| Compound | Space group | Case | Method | Remark | Result | lab value |
|---|---|---|---|---|---|---|
| MgNi4P2 | P42/mnm | neutral P-on-Ni antisite, 28-atom cell | AM05 | - | density of states within about 0.4 eV of the Fermi energy 0.525 states/eV per atom | - |
| HfZrAu2Ge4 | P4mm | neutral Au-on-Hf antisite, simulation box of 32 atoms | vdW-DF2 | - | density of states within about 0.4 eV of the Fermi energy 0.416 states/eV per atom | - |
| NiAu3As8 | R-3 | neutral As-site vacancy (next to 1 As, 2 Au and 1 Ni), simulation box of 24 atoms | r²SCAN+SOC | - | density of states within about 0.4 eV of the Fermi energy 0.410 states/eV per atom | - |
| Hf6VCN6 | I4/mmm | - | PBEsol | - | density of states within about 0.4 eV of the Fermi energy 0.376 states/eV per atom | - |
| MnAl (manganese aluminum) | Pm-3m | - | optB88-vdW | - | density of states within about 0.4 eV of the Fermi energy 1.156 states/eV per atom; DOS spin polarization near EF -59.69 %; maximum site-projected spin moment 1.965 Bohr magnetons | MnAl (τ, P4/mmm): ordered moment = 1.94 μB (for Mn) |
| Mg2Al3B10 | P6/mmm | Ag replacing Mg, 12.5% Ag doping | PBEsol+D3(BJ) | doubtful: differences from other cells or methods may come from unequal k-meshes, smearings or other settings | density of states within about 0.4 eV of the Fermi energy 0.122 states/eV per atom | - |
| Co6PdNi | P3m1 | Cu replacing Co (site 5 of 6), 4.17% Cu doping | PBEsol | - | density of states within about 0.4 eV of the Fermi energy 1.014 states/eV per atom; DOS spin polarization near EF -59.34 %; total spin moment ms of the cell 41.95 Bohr magnetons; maximum site-projected spin moment 1.810 Bohr magnetons | - |
| Au3CuIn2 | P4mm | Pb replacing In (next to 6 Au and 4 Cu), substituted fraction x = 1/8 | r²SCAN+SOC | - | density of states within about 0.4 eV of the Fermi energy 0.310 states/eV per atom | - |
| CrFe2AlB4 | Pmmm | Ge replacing Al, substituted fraction x = 1/4 | HSE06 | - | density of states within about 0.4 eV of the Fermi energy 0.185 states/eV per atom; DOS spin polarization near EF -9.85 %; total spin moment ms of the cell 21.96 Bohr magnetons; maximum site-projected spin moment 2.322 Bohr magnetons | - |
| CrCo2Zn2 | I4/mmm | neutral H in an interstitial position, simulation box of 25 atoms | r2SCAN | - | density of states within about 0.4 eV of the Fermi energy 0.648 states/eV per atom | - |
| Nb2CN | P-6m2 | Si replacing C, substituted fraction x = 1/8 | HSE03 | - | density of states within about 0.4 eV of the Fermi energy 0.348 states/eV per atom | - |
| VRu2Ga | Fm-3m | Fe replacing Ru, substituted fraction x = 1/16 | TM | - | density of states within about 0.4 eV of the Fermi energy 0.264 states/eV per atom | - |